*N2H4 → *NH2NH + *H on C6H6*-precovered Mo(110), 1.7 C6H6* nm⁻² (surface cell area 1.75 nm²) was studied in optB88-vdW//rev-vdW-DF2 (remark: the same calculation in rev-vdW-DF2 missed its lab check on clean surfaces' barriers; any barrier to entering the layer is left out), where its transition-state energy relative to the gas-phase reactant equals -0.83 eV. Within RPBE//rev-vdW-DF2, the reaction RuCl2(CO)3* → RuCl(CO)3* + Cl* on Ru(0001) precovered with 7.9 CO per nm² (1.02 nm² cell) is found to have a transition-state energy relative to the gas-phase reactant of 1.55 eV and a change in transition-state energy from the clean surface, with both energies relative to the gas of 4.23 eV.